DFT-r2SCAN run on ZnO in P6₃mc, #186, substitutional N on the O site at a pure-screw threading dislocation (b = c), Burgers vector [0001], line along [0001], lowest core structure found, one defect per 10.4 Å of line finished: dNN(N) at the dislocation core, q = +2 = 1.37 Å, Löwdin Q(N), core site, charge state +2 = -0.64 e, Hirshfeld μ(N), core site, charge state +2 = 0.62 μ_B, distance of the lowest-energy site from the dislocation core centre, charge state +2 = 0.4 Å, excess Voronoi volume, in the undecorated dislocation core, of the lowest-energy site for defect charge +2 = -3.3 %
DFT-r2SCAN run on Si in Fd-3m, interstitial N at the 90° Shockley partial, Burgers vector 1/6⟨112⟩, line along ⟨110⟩, glide plane (111), core structure: glide set, with the double-period reconstruction, one defect per 15.4 Å of line finished: shortest interatomic distance from N in the bulk crystal (charge state 0) = 1.72 Å, Löwdin atomic charge on N in the bulk (q = 0) = -0.94 e, Hirshfeld μ(N), bulk site, charge state 0 = 0.04 μ_B, bulk defect relaxation volume (q = 0) = 4.6 Å^3